Q: What does r2SCAN meta-GGA give for Ca₃Pu₂TaN₆ (C2/m, #12)?
A: The magnetization M is 0.7 μB per atom.